DFT results

Calculations on scission of chemisorbed CNH into adsorbed CN and adsorbed H on CsCl-type RuSi(110) with Ru/Si termination with rev-vdW-DF2 (remark: this method missed its lab check) yield an activation barrier from the adsorbed reactant of 1.24 eV.
Calculations on an O atom (bonded to 1 In and 2 Zn; to 2 In and 2 Zn without the defect; 3.07 Å from the defect) at an O vacancy (charge +2; the missing O was bonded to 2 In and 2 Zn; nearest metals Zn at 2.5 Å, Zn at 2.5 Å, In at 2.5 Å, In at 3.0 Å and Zn at 3.1 Å) in amorphous multicomponent oxide with In, Ga and Zn cations in a mole ratio of 2:1:3 with HSE06 on r2SCAN geometries (remark: such values missed their lab check; a learned potential made the glass) yield a quadrupole coupling C_Q of ¹⁷O of 4.04 MHz.
With RPBE//rev-vdW-DF2, we obtain for MoO2(acac)2 adsorbed on Mo(110) precovered with 9.1 H per nm² (1.75 nm² cell, acac: acetylacetonate) (remark: the same calculation in rev-vdW-DF2 missed its lab check on clean surfaces) an adsorption energy (negative if bound) of -2.22 eV.
With r²SCAN, we obtain for polar orthorhombic (Pca21) Hf0.5Zr0.5O2 (clamped to the polar phase's (111) plane at -3% biaxial strain, in its own lowest orientation, one quasi-random Hf16Zr16O64 cell) (remark: not checked against measurements) a shortest edge of the pseudocubic cell of 5.010 Å, a middle edge of the pseudocubic cell of 5.026 Å and a longest edge of the pseudocubic cell of 5.193 Å.